First-principles data

Calculations on cubic TiMo3N4 (Pm-3m, No. 221) with r2SCAN meta-GGA yield an E_f of -0.6 eV/atom.